Calculated properties

Formula, Symmetry, System, Functional, Remark, Surface energy γ [J m-2]
orthorhombic CdHg₂SeTe₂ (100) surface, Imm2, 4.5 Å thick, r²SCAN+D3(BJ)+SOC, doubtful: it includes the strain energy of another functional's geometry, 0.28